crystal & case & functional & remark & Ge 3d5/2 core ionization energy (relative to the vacuum level of the surface with no adsorbate, calibrated using one experimental peak) [eV] & Ge 3d5/2 binding energy shift relative to the substrate peak [eV] \\
\hline
clean Ge(100)-p(2×2) surface with asymmetric dimers & surface Ge atom (bonded to 3 Ge, and to C of the adsorbate; 0.5 Å below the adsorbate-free surface's top heavy atom) beside intact adsorbed hexafluoroacetylacetone (enol), surface coverage 0.78 nm⁻² & PBEsol ΔSCF on r²SCAN+rVV10 geometries & its lab check passed, but had no case like this; a 3p hole stands in for the 3d one & 33.81 & -0.01 \\